First-principles data

When N₂H₄* dissociation to NH₂NH* and H* on the Mo(110) surface at a Cp precoverage of 1.7 nm⁻² (slab cell with a surface area of 1.75 nm²) is calculated with RPBE//rev-vdW-DF2 (remark: not checked against measurements), the reaction energy (each species adsorbed separately) is -1.08 eV. We ran rev-vdW-DF2 on *CCHCHCHC(C)CHC → *CCHC(C)CHCHCC + *H on CN*-precovered Ru(0001), 2.0 CN* nm⁻² (slab cell with a surface area of 1.02 nm²) (remark: not checked against measurements) and found that its reaction energy (each species adsorbed separately) is 0.46 eV.